Relaxed structures from a DFT study of randomly placed Rh atoms on Cu sites in CuAl2 (I4/mcm); 11.9 per 100 lattice sites, or 36% of the Cu sites

They can include metastable forms, forms that only their symmetry keeps from distorting, and reference structures, such as a clean host or a free molecule. Many lattices were held, and may come from another functional. Learned potentials proposed many of the starting structures, and made any amorphous part.

A periodic cell (140 Al, 45 Cu and 25 Rh atoms), relaxed in PBEsol with the lattice free:
210
Lattice="-11.968 -5.9715 4.9493 -5.9824 11.9561 -4.9285 -2.9943 -9.0241 -12.4542" pbc="T T T"
Rh -8.949 2.981 -15.991
Al -8.062 -1.028 -14.92
Al -9.917 0.985 -14.821
Rh -8.994 -3.043 -13.67
Cu -11.993 0.002 -13.733
Cu -8.948 3.026 -13.482
Al -14.009 -5.073 -12.455
Al -11.021 -3.978 -12.485
Al -6.95 -2.096 -12.526
Al -15.922 -0.99 -12.455
Al -3.931 -7.036 -12.431
Al -8.056 -5.046 -12.407
Al -16.98 -3.974 -12.392
Al -5.006 -4.006 -12.447
Al -18.963 -2.067 -12.443
Al -12.929 -2.007 -12.397
Al -9.955 -0.98 -12.449
Al -13.995 0.997 -12.394
Al -8.034 0.953 -12.431
Al -11.018 2.01 -12.369
Cu -5.959 -0.016 -11.406
Rh -9.005 -9.019 -11.342
Cu -11.968 -6.015 -11.287
Cu -17.965 -6.014 -11.171
Cu -5.997 -6.023 -11.194
Cu -14.96 -3.02 -11.181
Rh -11.983 0 -11.181
Cu -8.951 -2.988 -11.144
Cu -8.965 2.978 -11.103
Al -9.914 -5.049 -10.051
Al -5.025 -2.046 -10.14
Al -9.869 -11.008 -10.006
Al -12.95 -9.97 -10.005
Al -6.978 -9.922 -10.017
Al -17.006 -8.07 -9.989
Al -10.97 -8.093 -10.044
Al -14.03 -6.969 -10.05
Al -8.022 -7.021 -9.996
Al -15.93 -5.009 -9.964
Al -3.979 -5.037 -10.02
Al -12.906 -3.968 -10.037
Al -6.929 -4.006 -9.954
Al -11.022 -2.001 -9.957
Al -14.008 -0.926 -9.958
Al -7.993 -0.935 -10.041
Al -6.922 1.996 -9.985
Al -4.974 -8.033 -9.894
Al -18.885 -3.921 -9.929
Al -16.972 -1.942 -9.947
Al -19.93 -0.95 -9.943
Al -9.98 0.945 -9.927
Al -16.011 1.006 -9.878
Al -12.995 2.007 -9.883
Al -10.996 3.948 -9.874
Al -8.023 5.016 -9.804
Cu -11.935 -12.015 -8.86
Cu -11.959 -6.021 -8.913
Rh -5.934 -0.054 -8.932
Cu -14.956 -9.018 -8.777
Rh -8.961 -9 -8.753
Cu -17.975 -5.981 -8.798
Cu -14.919 -2.982 -8.752
Cu -8.99 -3 -8.78
Cu -5.961 -6.024 -8.727
Rh -17.993 -0.002 -8.651
Cu -8.967 2.947 -8.661
Cu -11.981 0.007 -8.631
Rh -14.987 2.938 -8.494
Cu -6.017 5.948 -8.457
Al -13.979 -11.025 -7.57
Al -12.891 -8.043 -7.608
Al -15.9 -6.956 -7.626
Al -13.958 -5.056 -7.562
Al -7.97 -5.017 -7.553
Al -11.02 -4.002 -7.588
Al -16.997 -3.922 -7.6
Al -6.897 -2.001 -7.583
Al -3.978 -1.002 -7.57
Al -4.983 1.93 -7.573
Al -10.935 -9.973 -7.523
Al -7 -8.03 -7.474
Al -9.912 -6.992 -7.544
Al -5.026 -3.999 -7.519
Al -12.935 -2.025 -7.492
Al -9.924 -0.945 -7.524
Al -7.908 0.899 -7.53
Al -3.991 -6.936 -7.384
Al -1.99 -5.025 -7.41
Al -16.001 -0.945 -7.408
Al -14.015 0.935 -7.361
Al -10.987 2.026 -7.419
Al -12.965 3.923 -7.382
Al -6.949 3.877 -7.352
Al -9.935 4.963 -7.436
Al -18.881 -1.954 -7.303
Al -17.013 1.979 -7.323
Al -8.048 6.935 -7.294
Rh -11.96 -11.971 -6.394
Rh -11.922 -6.024 -6.392
Cu -8.982 -2.992 -6.413
Rh -3.042 -2.992 -6.355
Cu -14.945 -8.973 -6.326
Cu -14.964 -3.009 -6.341
Cu -11.957 -0.01 -6.256
Rh -5.916 -0.028 -6.283
Cu -11.971 5.937 -6.263
Rh -9.001 -8.956 -6.165
Cu -6.031 -6.017 -6.211
Cu -8.987 2.931 -6.183
Cu -5.956 5.931 -6.115
Rh -17.943 0.025 -5.978
Cu -14.935 2.952 -6.046
Cu -8.994 8.961 -6.015
Al -12.926 -10.016 -5.074
Al -13.862 -6.982 -5.097
Al -15.876 -5.041 -5.109
Al -12.922 -4.04 -5.07
Al -7.002 -4.007 -5.068
Al -10.987 -2.035 -5.051
Al -7.945 -1.017 -5.086
Al -10.004 -5.026 -5.04
Al -3.986 -4.964 -5.002
Al -4.997 -2.047 -4.98
Al -2.084 -1.069 -4.955
Al -13.936 -1.025 -4.975
Al -9.95 0.924 -4.952
Al -6.947 1.923 -4.998
Al -11.028 3.92 -4.974
Al -8.003 4.955 -4.96
Al -10.977 -7.966 -4.938
Al -8.028 -7.012 -4.904
Al -16.962 -2.031 -4.93
Al -3.993 0.934 -4.904
Al -18.998 2.043 -4.924
Al -5.029 3.889 -4.901
Al -9.941 6.889 -4.91
Al -6.919 7.998 -4.891
Al -15.923 0.929 -4.796
Al -12.94 1.95 -4.83
Al -16.95 3.901 -4.842
Al -13.984 4.957 -4.831
Cu -14.96 -8.995 -3.932
Rh -8.986 -3.029 -3.902
Rh -14.939 -3.025 -3.787
Rh -11.949 -5.99 -3.664
Cu -5.989 -5.998 -3.74
Rh -11.923 -0.078 -3.7
Rh -6.042 -0.064 -3.676
Cu -8.96 2.97 -3.722
Rh -3.024 2.981 -3.659
Rh -11.951 5.947 -3.711
Cu -6.005 5.96 -3.744
Rh -2.992 -3.045 -3.626
Rh -14.965 2.944 -3.57
Cu -8.934 8.967 -3.646
Al -12.993 -7.979 -2.527
Al -13.908 -4.956 -2.511
Al -8.041 -4.988 -2.527
Al -10.934 -3.991 -2.489
Al -5.008 -3.967 -2.456
Al -12.945 -2.061 -2.471
Al -7.037 -2.085 -2.533
Al -9.949 -1.085 -2.487
Al -4.004 -1.041 -2.5
Al -8.029 0.943 -2.495
Al -11.009 1.942 -2.474
Al -5.034 1.979 -2.489
Al -9.963 5.003 -2.483
Al -13.947 6.898 -2.468
Al -11.008 7.956 -2.473
Al -9.969 -7.003 -2.413
Al -0.99 -2.056 -2.435
Al -15.905 -1.051 -2.446
Al -13.976 0.916 -2.412
Al -2.076 0.941 -2.429
Al -12.906 3.936 -2.411
Al -6.962 3.958 -2.44
Al -15.929 5.005 -2.412
Al -3.976 5.008 -2.435
Al -8.003 6.932 -2.43
Al -16.965 2.026 -2.329
Cu -5.985 -0.046 -1.283
Cu -9.013 2.959 -1.27
Cu -11.99 -6.019 -1.154
Cu -14.981 -3.039 -1.245
Rh -8.97 -3.024 -1.179
Cu -12.009 -0.056 -1.157
Cu -14.924 2.989 -1.074
Cu -3.026 2.967 -1.123
Cu -11.95 5.99 -1.139
Al -6.944 2.017 -0.061
Al -9.912 -5.048 -0.019
Al -13.016 -3.976 0.049
Al -6.928 -4 -0.036
Al -11.007 -2.095 0.015
Al -5.023 -2.036 0.045
Al -14.039 -1.001 0.04
Al -8.035 -0.992 -0.022
Al -9.954 0.945 -0.012
Al -3.964 0.932 0.013
Al -1.958 -0.923 0.062
Al -15.923 0.974 0.078
Al -12.918 2.005 0.062
Al -17.022 4.03 0.079
Cu -11.982 -5.995 1.161
Cu -11.974 -0.021 1.236
Cu -8.975 -3.01 1.302
Al -11.019 -3.986 2.449
Al -12.958 -2.05 2.502
Rh -11.985 -5.98 3.64

A periodic cell (140 Al, 45 Cu and 25 Rh atoms), relaxed in PBEsol with the lattice free:
210
Lattice="-3.0621 -3.0177 -12.3573 -3.0002 -14.9392 2.4203 -15.0487 2.9964 2.4146" pbc="T T T"
Cu -9.072 -2.971 -11.169
Cu -6.09 -6.033 -11.127
Rh -3.076 -3.015 -10.986
Al -10.039 -5.055 -10.054
Al -13.034 -3.998 -10.051
Al -11.1 -8.044 -10.032
Al -11.119 -2.057 -9.96
Al -8.08 -12.919 -9.906
Al -10.05 -11.003 -9.922
Al -7.036 -9.931 -9.91
Al -5.049 -8.013 -9.94
Al -8.104 -6.969 -9.906
Al -7.05 -3.988 -9.929
Al -14.108 -0.937 -9.929
Al -7.015 -15.91 -9.823
Al -3.992 -5.048 -9.816
Al -5.09 -2.091 -9.778
Al -17.153 -2.016 -9.818
Rh -15.086 -9.004 -8.8
Cu -12.09 -6.007 -8.836
Cu -12.111 -11.979 -8.736
Rh -6.038 -11.922 -8.703
Rh -9.099 -8.961 -8.702
Rh -18.097 -5.993 -8.75
Cu -6.028 -5.998 -8.684
Cu -9.06 -3.053 -8.719
Cu -15.053 -3.023 -8.749
Cu -9.084 -14.967 -8.591
Cu -3.043 -2.963 -8.469
Al -19.094 -8.008 -7.575
Al -16.093 -7.015 -7.565
Al -11.109 -15.924 -7.452
Al -13.052 -14.007 -7.544
Al -6.997 -13.95 -7.467
Al -16.028 -12.923 -7.47
Al -10.045 -12.901 -7.478
Al -20.104 -10.957 -7.477
Al -8.084 -10.985 -7.49
Al -14.128 -10.929 -7.487
Al -17.068 -9.934 -7.498
Al -11.088 -9.921 -7.477
Al -13.137 -8.031 -7.523
Al -7.063 -8.031 -7.467
Al -10.033 -6.972 -7.497
Al -14.106 -5.023 -7.503
Al -8.095 -5.035 -7.475
Al -17.092 -3.992 -7.486
Al -11.111 -4.009 -7.54
Al -13.047 -2.058 -7.491
Al -10.029 -0.972 -7.532
Al -19.082 -13.977 -7.373
Al -5.08 -9.933 -7.417
Al -4.001 -6.955 -7.421
Al -5.083 -3.965 -7.384
Al -7.021 -2.035 -7.432
Al -16.061 -0.961 -7.375
Rh -12.082 -6.056 -6.402
Rh -15.047 -14.995 -6.327
Cu -9.022 -14.923 -6.264
Cu -12.05 -11.952 -6.283
Cu -6.063 -6 -6.254
Cu -9.106 -2.997 -6.273
Cu -12.075 0.026 -6.289
Cu -6.068 -11.991 -6.198
Rh -18.064 -11.925 -6.244
Rh -15.125 -8.91 -6.208
Cu -18.078 -6.006 -6.249
Rh -15.095 -3.015 -6.225
Cu -9.042 -8.998 -6.145
Cu -3.04 -3.003 -6.09
Al -17.096 -13.986 -5.115
Al -14.113 -12.937 -5.126
Al -19.07 -9.918 -5.056
Al -10.079 -5.067 -5.104
Al -13.048 -4.027 -5.092
Al -7.024 -3.948 -5.079
Al -11.114 -2.029 -5.054
Al -11.072 -14.025 -5.023
Al -20.129 -12.91 -5
Al -16.04 -10.955 -5.003
Al -10.032 -11.016 -5.016
Al -13.105 -9.928 -5.012
Al -11.12 -8.009 -5.007
Al -5.076 -8.041 -4.986
Al -14.087 -6.968 -4.973
Al -8.094 -6.932 -5.001
Al -3.994 -5.025 -4.955
Al -14.119 -0.999 -5.039
Al -8.106 -0.956 -5.003
Al -7.032 -15.883 -4.913
Al -5.03 -13.981 -4.927
Al -8.074 -12.928 -4.913
Al -3.998 -11.003 -4.939
Al -7.01 -9.97 -4.938
Al -17.066 -8.003 -4.875
Al -16.054 -5.019 -4.944
Al -17.083 -2.035 -4.931
Al -5.104 -2.027 -4.889
Al -16.056 0.981 -4.909
Cu -12.1 -11.99 -3.879
Cu -6.034 -5.977 -3.865
Cu -18.09 -11.974 -3.798
Rh -18.111 -5.975 -3.755
Rh -12.051 -5.979 -3.785
Cu -9.033 -3.019 -3.85
Rh -12.119 -0.061 -3.84
Rh -9.077 -14.964 -3.735
Rh -6.019 -11.96 -3.707
Cu -9.053 -8.98 -3.748
Cu -15.067 -2.971 -3.682
Cu -3.051 -2.995 -3.669
Rh -15.056 -9.025 -3.624
Cu -3.024 -8.979 -3.627
Al -13.066 -13.988 -2.555
Al -10.054 -12.929 -2.557
Al -13.006 -8.027 -2.579
Al -10.028 -6.937 -2.582
Al -8.053 -5.059 -2.598
Al -14.086 -5.046 -2.587
Al -11.114 -3.968 -2.64
Al -7.027 -2.015 -2.559
Al -10.082 -0.944 -2.588
Al -7.021 -14.007 -2.53
Al -16.079 -12.962 -2.542
Al -3.983 -12.957 -2.487
Al -14.08 -11.034 -2.511
Al -8.068 -11.022 -2.504
Al -17.079 -9.963 -2.486
Al -11.078 -9.988 -2.521
Al -5.09 -9.951 -2.479
Al -6.993 -7.983 -2.548
Al -16.069 -6.95 -2.5
Al -4.001 -6.9 -2.521
Al -2.056 -5.007 -2.475
Al -17.141 -3.972 -2.495
Al -5.092 -3.937 -2.509
Al -13.015 -1.981 -2.468
Al -16.05 -0.953 -2.46
Al -5.021 -15.881 -2.444
Al -0.989 -2.021 -2.39
Al -3.999 -0.978 -2.45
Al -14.077 0.978 -2.447
Cu -9.084 -3.006 -1.471
Cu -12.075 -6.011 -1.38
Rh -18.046 -11.97 -1.339
Rh -12.057 -11.981 -1.315
Cu -9.026 -8.978 -1.308
Cu -3.038 -8.959 -1.254
Rh -6.028 -5.963 -1.33
Cu -15.065 -3.024 -1.311
Cu -9.015 -14.906 -1.206
Cu -6.037 -11.99 -1.233
Cu -15.043 -8.944 -1.22
Cu -3.004 -2.96 -1.209
Rh -12.033 0.02 -1.189
Cu -6.04 -0.02 -1.239
Al -10.002 -5.025 -0.158
Al -6.987 -3.928 -0.167
Al -11.095 -14.002 -0.063
Al -14.103 -12.963 -0.127
Al -10.001 -11.03 -0.106
Al -11.058 -8.011 -0.099
Al -5.074 -7.991 -0.108
Al -8.043 -6.941 -0.113
Al -2.013 -6.891 -0.053
Al -16.036 -5.015 -0.068
Al -3.994 -5.025 -0.078
Al -13.008 -3.95 -0.13
Al -11.073 -2.025 -0.089
Al -8.077 -0.968 -0.09
Al -14.077 -0.922 -0.061
Al -8.029 -12.896 0.048
Al -16.071 -11.022 0.021
Al -3.995 -11.007 0.014
Al -13.011 -9.973 -0.039
Al -6.977 -9.953 -0.003
Al -17.089 -8.026 0.018
Al -14.106 -6.936 -0.036
Al -0.955 -3.948 -0.038
Al -5.041 -2.024 0.009
Al -10.025 0.944 -0.026
Al -5.05 -13.981 0.075
Al -2.02 -0.959 0.107
Rh -12.043 -5.964 1.005
Cu -3.018 -8.935 1.119
Cu -15.043 -2.953 1.074
Rh -9.004 -3.011 1.054
Cu -12.014 -11.988 1.198
Rh -15.034 -8.992 1.201
Cu -9 -8.957 1.151
Cu -5.988 -5.991 1.16
Rh -5.986 -11.954 1.271
Rh -18.118 -11.94 1.297
Cu -12.08 0.044 1.297
Al -12.991 -7.987 2.338
Al -10.024 -6.919 2.327
Al -14.064 -5.009 2.343
Al -11.053 -3.97 2.269
Al -6.956 -13.984 2.444
Al -16.046 -12.919 2.422
Al -9.984 -12.906 2.378
Al -14.085 -10.977 2.413
Al -8.033 -10.98 2.43
Al -17.065 -9.919 2.431
Al -11.038 -9.91 2.355
Al -16.005 -6.948 2.365
Al -13.014 -2.046 2.401
Cu -12.052 -11.922 3.529
Cu -18.008 -11.927 3.736
Cu -15.027 -8.96 3.664

A periodic cell (140 Al, 45 Cu and 25 Rh atoms), relaxed in PBEsol with the lattice free:
210
Lattice="11.9836 -5.9885 0.006 -3.0063 -9.0167 12.3055 -3.0319 -9.0428 -12.3302" pbc="T T T"
Cu -3.011 -9.047 -10.898
Al 3.934 -12.969 -9.863
Al 1.989 -11.071 -9.867
Al 6.878 -14.051 -9.802
Al -0.952 -10.027 -9.814
Cu 2.998 -15.043 -8.664
Cu 8.923 -15.01 -8.557
Rh -0.028 -12.05 -8.629
Cu 5.978 -11.988 -8.562
Cu 2.997 -9.037 -8.539
Al 6.91 -16.04 -7.388
Al -1.024 -14.087 -7.416
Al 5.03 -14.07 -7.435
Al 1.998 -12.982 -7.443
Al 8.027 -12.949 -7.367
Al -2.062 -11.114 -7.396
Al 3.931 -11.071 -7.373
Al 0.904 -10.026 -7.391
Al 6.922 -9.956 -7.361
Al -0.935 -8.04 -7.391
Cu 2.96 -15.044 -6.269
Rh 5.944 -18.069 -6.204
Cu 5.983 -12.016 -6.19
Cu -2.987 -9.037 -6.202
Cu 2.957 -8.994 -6.189
Cu -0.019 -12.04 -6.099
Cu -0.007 -6.002 -6.097
Al 3.928 -12.972 -5.053
Al 6.903 -20.065 -4.965
Al 1.988 -17.13 -4.993
Al 7.994 -17.102 -4.999
Al 5.046 -16.02 -5.049
Al 0.915 -14.097 -5.001
Al 6.911 -14.074 -4.992
Al 2.017 -11.085 -4.956
Al 8.031 -11.039 -4.97
Al 5.034 -9.96 -5.002
Al 0.909 -8.08 -4.976
Al -2.079 -6.99 -4.982
Al -0.936 -3.943 -4.955
Al -1.009 -16.024 -4.917
Al -2.066 -13.021 -4.9
Al -0.983 -10.012 -4.942
Al 6.919 -8.031 -4.853
Al 3.927 -6.927 -4.859
Cu 3.012 -15.027 -3.922
Cu 8.952 -15.026 -3.82
Cu 5.981 -12.011 -3.817
Cu 2.963 -9.038 -3.841
Cu 9.017 -9.002 -3.772
Cu -0.06 -6.032 -3.783
Cu 6.007 -18.031 -3.665
Cu -3.091 -15.073 -3.657
Cu -0.039 -12.057 -3.697
Al 3.925 -17.068 -2.584
Al 0.931 -15.984 -2.579
Al 4.992 -14.045 -2.583
Al 2.033 -13.037 -2.583
Al 4.979 -20.068 -2.488
Al 1.978 -19.003 -2.517
Al 6.947 -15.975 -2.537
Al 7.985 -12.998 -2.52
Al -2.088 -11.077 -2.514
Al 3.942 -11.033 -2.548
Al 9.932 -11.026 -2.485
Al 0.967 -9.995 -2.54
Al 6.966 -10.005 -2.5
Al -1.018 -8.066 -2.515
Al 5.025 -8.053 -2.456
Al 2.011 -6.984 -2.529
Al 0.931 -4.001 -2.468
Al -2.063 -17.103 -2.421
Al -5.096 -16.076 -2.379
Al -1.022 -14.084 -2.431
Al -3.987 -13.053 -2.437
Al 11.01 -7.982 -2.419
Al 8.002 -6.955 -2.41
Al 3.955 -5.045 -2.404
Rh 2.968 -15.087 -1.436
Rh 2.989 -9 -1.359
Cu 2.908 -21.034 -1.312
Cu 5.917 -18.034 -1.318
Rh 8.95 -15.051 -1.29
Cu 0.004 -12.036 -1.281
Rh 5.931 -12.02 -1.303
Rh 0.004 -6.048 -1.303
Cu 0.009 -18.055 -1.221
Rh -3.037 -15.074 -1.203
Rh 8.956 -8.985 -1.247
Cu 3.034 -2.982 -1.231
Cu 5.969 -5.993 -1.077
Al 1.023 -14.063 -0.101
Al 6.93 -14.053 -0.109
Al 3.939 -13.063 -0.129
Al 2.012 -10.99 -0.054
Al 7.971 -11.044 -0.064
Al -1.008 -9.986 -0.071
Al -2.04 -7.015 -0.099
Al 2.043 -5.062 -0.08
Al -0.99 -4.008 -0.093
Al 6.9 -20.051 -0.009
Al -2.047 -19.003 -0.004
Al 3.913 -19.018 0.001
Al -4.024 -17.086 0.043
Al 1.996 -16.987 0.01
Al 7.966 -17.036 -0.033
Al -0.996 -15.983 0.034
Al 4.939 -15.991 -0.029
Al -2.069 -13.021 -0.04
Al 4.94 -10.007 -0.031
Al 0.994 -8.092 -0.044
Al 5.045 -3.947 0.042
Al 4.972 -22.01 0.05
Al 0.943 -20.049 0.065
Al 6.95 -8.099 0.055
Al 3.919 -7.075 0.068
Al 9.9 -6.989 0.054
Al 8.027 -4.997 0.07
Al 0.932 -2.038 0.081
Cu -0.034 -12.055 1.116
Cu 0.004 -6.007 1.141
Rh 2.971 -21.053 1.228
Rh 5.96 -18.003 1.204
Cu 8.973 -14.982 1.223
Rh 2.981 -14.944 1.213
Cu 5.957 -12.036 1.192
Cu 2.967 -3.015 1.154
Rh -0.068 -18.007 1.268
Cu -3.05 -15.018 1.258
Rh 2.96 -9.085 1.334
Cu 9.006 -9.074 1.283
Cu 5.967 -6.037 1.274
Al 4.982 -20.027 2.41
Al 2.001 -18.993 2.444
Al 3.924 -16.996 2.449
Al 6.906 -16.005 2.412
Al 7.959 -12.96 2.416
Al -2.012 -11.078 2.397
Al 9.978 -11.086 2.441
Al -0.953 -8.031 2.389
Al 2.041 -7.005 2.441
Al 8.032 -6.99 2.431
Al -2.067 -17.042 2.505
Al 0.981 -15.99 2.459
Al -1.003 -14.042 2.503
Al 4.953 -14.034 2.532
Al -4.019 -12.958 2.483
Al 1.976 -13.04 2.524
Al 3.937 -11.076 2.522
Al 0.942 -10.04 2.472
Al 6.922 -10.003 2.471
Al 5.002 -8.075 2.477
Al 11.025 -8.037 2.528
Al 3.942 -5.023 2.461
Al 0.985 -3.979 2.457
Al -5.055 -15.984 2.552
Cu -3.017 -9.027 3.524
Cu 8.983 -9.016 3.625
Rh 0.016 -6.023 3.59
Rh -3.032 -15 3.72
Rh -0.026 -12.014 3.695
Rh 5.981 -12.007 3.719
Cu 5.928 -18.013 3.76
Rh 2.957 -15.057 3.824
Cu 2.981 -9.007 3.805
Al 6.951 -20.039 4.946
Al 7.999 -17.019 4.888
Al -1.002 -15.962 4.938
Al 6.946 -14.028 4.893
Al -2.042 -12.974 4.934
Al 7.998 -11.066 4.946
Al -0.947 -9.995 4.89
Al 6.948 -8.075 4.884
Al 0.926 -7.986 4.942
Al -1.971 -6.963 4.886
Al 3.983 -6.975 4.91
Al -0.957 -4.026 4.924
Al 2 -17.032 4.987
Al 4.993 -15.956 4.97
Al 0.941 -14.033 4.979
Al 3.958 -12.998 4.963
Al 1.969 -11.078 4.978
Al 5.029 -10.026 4.974
Rh -2.995 -9.001 5.972
Cu 2.976 -9.037 6.111
Cu 5.955 -17.989 6.155
Rh 0.033 -5.993 6.246
Cu 2.96 -14.984 6.257
Cu -0.004 -12.03 6.272
Cu 5.931 -12.047 6.278
Al 7.018 -15.924 7.335
Al -1.024 -8.051 7.323
Al -0.997 -14.042 7.427
Al 8.059 -13.023 7.381
Al -2.074 -10.984 7.357
Al 3.905 -11.032 7.435
Al 0.954 -9.961 7.433
Al 6.992 -9.969 7.407
Al 5.003 -14.101 7.495
Al 2.031 -12.977 7.511
Cu 6.018 -12.017 8.642
Rh -2.978 -9.013 8.633
Rh 2.981 -8.97 8.62
Rh 2.964 -15.042 8.716
Cu -0.075 -12.002 8.668
Al 2.027 -11.01 9.825
Al 6.994 -14.07 9.876
Al 3.921 -13.011 9.888
Al -1.041 -9.966 9.928
Rh 8.931 -15.014 11.278
